According to hybrid DFT (HSE06), a neutral Ir_Ta center in ZrTa₂Ir₂Ga₂ intermetallic (R3̄m, rhombohedral) (28-atom cell, chemical potentials of the pure elements) (remark: doubtful: it includes the strain energy of another functional's geometry) has a defect formation enthalpy ΔH_f of 0.19 eV. According to DFT (LDA), a neutral Te_W center (next to 5 S and 1 Te) in ordered WS₁.₅Te₀.₅ (P2/m, monoclinic) (24-atom cell, chemical potentials of the pure elements) (remark: doubtful: it includes the strain energy of another functional's geometry) has a defect formation enthalpy ΔH_f of 5.18 eV. At the hybrid DFT (HSE06) level, the (311) surface plane of L12 TiIr₃ (5.8-Å-thick slab) shows a calculated bandgap energy of 0.00 eV. At the MACE-MPA-0 (machine-learned potential) level, iron cobalt nitride (Fe₆Co₂N) (I4/mmm, tetragonal) shows a c44 of 136.3 GPa, a Poisson's ratio ν_H in the Hill approximation of 0.319, a longitudinal sound velocity v_l (polycrystalline) of 6.822 km/s, an isotropic aggregate V_S of 3.518 km/s and a Debye temperature Θ_D from the average sound velocity of 527.2 K. According to DFT (LDA), the (112̄0) surface plane of lanthanum palladium copper germanide (La₂PdCuGe₂) (P6̄m2, hexagonal) (6.4-Å-thick slab) has a vacuum work function of 3.83 eV. At the DFT-PBEsol level, Li substituting for Cd in Cu2CdGeSe4 (Pc) (1 in 4) shows a substitution energy of -0.90 eV. At the TASK level, the (112̄0) surface plane of HfCuZn intermetallic (P6̄m2, hexagonal) (6.4-Å-thick slab) shows a N(E) within ~0.2 eV of E_F of 0.703 states/eV per atom. At the hybrid DFT (HSE06) level, ordered InP₀.₃₇₅As₀.₆₂₅ (R3m, rhombohedral) shows a calculated max. energy gap near E_F of 0.617 eV and a calculated energy of the lowest unoccupied state relative to the highest occupied state of 0.617 eV. According to DFT (LDA), the (110) surface plane of BeCN₂ (I4̄2d, tetragonal) (8.1-Å-thick slab) has an electron affinity of 2.18 eV. According to DFT (r2SCAN), Ca6AuAg (I4/mmm) has a N(E) within ~0.2 eV of E_F of 0.891 states/eV per atom. According to SCAN+rVV10, Te substituting for S in NiAs-type NbS (P63/mmc) (1 in 18) has a N(E) within ~0.4 eV of E_F of 0.602 states/eV per atom. At the DFT-PBEsol level, ordered AlP₀.₄As₀.₄Sb₀.₂ (Cm, monoclinic) shows a mean atomic volume of 22.9 Å3/atom. At the DFT-PBEsol level, a neutral v_Cu center in scandium copper silicide (Sc₃Cu₄Si₄) (C2/m, monoclinic) (33-atom cell, chemical potentials of the pure elements) shows a defect formation enthalpy ΔH_f of 1.50 eV. According to TM, zinc lead silicide (ZnPb₃Si₂) (Pn3̄m, cubic) has a mean atomic volume of 25.7 Å3/atom. According to DFT-PBEsol, the (110) surface plane of MnFeAl₂ intermetallic (Fm3̄m, cubic) (6.1-Å-thick slab) has a calculated bandgap energy of 0.00 eV. According to DFT-PBEsol, a Sb_Sn center in ordered Sn₀.₂₅Ge₀.₇₅ (I4̄2d, tetragonal) (on 1 of 8 sublattice sites) has a N(E) within ~0.4 eV of E_F of 0.151 states/eV per atom. At the DFT (r2SCAN) level, a neutral Rh vacancy in TaRhNi2 (Amm2) (32-atom cell) shows a N(E) within ~0.4 eV of E_F of 0.475 states/eV per atom. At the DFT (r2SCAN) level, an Al_Ta center in rhombohedral double perovskite Ba₂BiTaO₆ (on 1 of 4 sublattice sites) shows a cell length a of 6.011 Å, a unit cell dimension c of 14.67 Å, an average nearest-neighbor distance at the 6-coordinate dopant site of 2.003 Å and a relative change in volume per atom of -3.165 %. According to DFT (r2SCAN), a Hf_Y center (6-fold site) in Y₅In₃ intermetallic (C2/c, monoclinic) (on 1 of 20 sublattice sites) (remark: doubtful: the average over energy may be far from the value at the Fermi level itself, and can even change the other way) has a N(E) within ~0.4 eV of E_F of 0.811 states/eV per atom. At the r2SCAN+D3(BJ)-ATM level, the (100) surface plane of potassium cadmium fluoride (KCd₂F₅) (Immm, orthorhombic) (7.0-Å-thick slab) shows a surface formation energy of 0.61 J/m². At the DFT-PBEsol level, a (100) surface slab of titanium tungsten boride (Ti₂WB₂) (slab thickness of about 9 Å, indexed in the ordered cell, Ti atoms nearest the surface replaced with Sc) shows a N(E) within ~0.2 eV of E_F of 0.632 states/eV per atom. At the hybrid DFT (HSE06) level, vanadium silver sulfide (V₄AgS₈) (I4̄m2, tetragonal) shows a calculated bandgap energy of 0.00 eV. At the HLE16 level, the (112̄0) surface plane of ordered Cs₀.₅Rb₀.₅ZnP (P3̄m1, trigonal) (4.1-Å-thick slab) shows an ionization potential (IP) of 3.33 eV. According to rev-vdW-DF2, a neutral Ptᵢ center in Y₄PtGa₃ intermetallic (P1, triclinic) (32-atom supercell) has a N(E) within ~0.4 eV of E_F of 0.777 states/eV per atom. According to DFT (LDA), a 2D form of Sb₆S₄Te₅ (C2/m, monoclinic) (2L) has an electron affinity of 4.80 eV. According to DFT (r2SCAN), a Ti_Y center (site 2 of 2) in calcium yttrium zirconium phosphide (CaY₂ZrP₄) (P2/m, monoclinic) (on 1 of 8 sublattice sites) has a cell length a of 6.761 Å, a unit-cell parameter b of 3.913 Å, a unit cell dimension c of 6.860 Å, an average nearest-neighbor distance at the 6-coordinate dopant site of 2.595 Å and a relative change in volume per atom of -2.381 %. According to SCAN+rVV10, cesium platinum mercury bromide (Cs₂PtHgBr₆) (I4/mmm, tetragonal) (remark: doubtful: it includes the strain energy of another functional's geometry) has a heat of formation of -1.26 eV atom⁻¹. According to hybrid DFT (HSE06), the (101̄1) surface plane of barium silicide (BaSi₂) (P6/mmm, hexagonal) (11.6-Å-thick slab) (remark: doubtful) has a N(E) within ~0.2 eV of E_F of 0.346 states/eV per atom. According to hybrid DFT (HSE06), the (101) surface of Zr4CoPt (P4/mcc) (4.1 Å film) has a calculated bandgap energy of 0.00 eV. According to hybrid DFT (HSE06), the (101̄0) surface plane of Sc₄Ru₃Ga intermetallic (R3̄m, rhombohedral) (5.2-Å-thick slab) has a calculated bandgap energy of 0.00 eV. According to DFT (r2SCAN), the (112̄0) surface plane of ordered CdS₀.₅Te₀.₅ (R3m, rhombohedral) (8.7-Å-thick slab) has a surface formation energy of 0.26 J/m². At the vdW-DF2 level, the (0001) surface of AuAl (P63/mcm) (9.5 Å film) (remark: doubtful: it includes the strain energy of another functional's geometry) shows a surface formation energy of 0.52 J/m².